Calculations on an In atom (bonded to 5 O; 3.90 Å from the defect) at an O vacancy holding one H (charge +1; as H on metal; the missing O was bonded to 1 In, 1 Ga and 1 Zn; nearest metals In at 1.7 Å, Ga at 2.1 Å, Zn at 2.2 Å, Zn at 2.8 Å and Ga at 3.0 Å) in InGaZnO4 quenched into the amorphous state at 3 K ps⁻¹ with DFT (r2SCAN) (remark: not checked against measurements; a learned potential made the glass; without the cell's charged background, about 0.2 eV higher per unit of positive charge; with the core hole its sign may differ) yield a ΔEB(In 1s, initial state) with respect to the pristine-film In average of 0.03 eV and an initial-state In 1s core-level shift (CLS) from the same atom's binding energy in the pristine structure of 0.08 eV.